Calculated properties

[r2SCAN+rVV10//rev-vdW-DF2] reaction CH₃CH₂OH* + F* → CH₃CH₂O* + HF* on Ru(0001) precovered with 11.8 F per nm², 1.02 nm² surface supercell (remark: the same calculation in rev-vdW-DF2 missed its lab check on clean surfaces' barriers; it binds differently on the clean surface): coverage-induced shift of the transition-state energy from its clean-surface value, both relative to the gas phase = 1.45 eV
[RPBE//rev-vdW-DF2] step CH₃OH* → CH₃* + OH* on the (321) surface of molybdenum precovered with 1.2 PhEt per nm², 1.67 nm² cell, PhEt: ethylbenzene (remark: the clean surface's cell may differ in width): coverage-induced shift of the transition-state energy from its clean-surface value, both relative to the gas phase = 0.41 eV
[r2SCAN+rVV10//rev-vdW-DF2] the reaction N2O* → N2* + O* on Rh(111) precovered with 1.9 acac per nm², 1.57 nm² cell, acac: acetylacetonate (remark: the same calculation in rev-vdW-DF2 missed its lab check on clean surfaces' barriers; the slab's lower magnetic state isn't used; the clean surface's cell may differ in width): coverage-induced shift of the transition-state energy from its clean-surface value, both relative to the gas phase = -0.15 eV